r²SCAN+rVV10 gives Pm2GeI2 (No. 164) (remark: 4f levels left out) an energy above the convex hull of 0.0 meV/atom, a density of 5.90 g/cc and an E_form (SOC) of -1.435 eV atom⁻¹. r²SCAN gives VRuB (No. 189) a 11 component of the elastic stiffness tensor in Voigt notation of 516 GPa, a 12 component of the elastic stiffness tensor in Voigt notation of 199 GPa, a 13 component of the elastic stiffness tensor in Voigt notation of 187 GPa, a 33 component of the elastic stiffness tensor in Voigt notation of 481 GPa and a 44 component of the elastic stiffness tensor in Voigt notation of 198 GPa.